| Formula | Space group | Functional | RMS Fermi speed [×10⁶ m/s] | ħω_ln [meV] | Allen–Dynes root-mean-square phonon frequency ω_2 [meV] | λ⟨ω²⟩ [meV²] | λ-weighted median phonon energy [meV] | Maximum phonon energy [meV] |
|---|---|---|---|---|---|---|---|---|
| YRhSi | Pnma | DFT (r2SCAN) | 0.39 | 17 | 21 | 180 | 16 | 44 |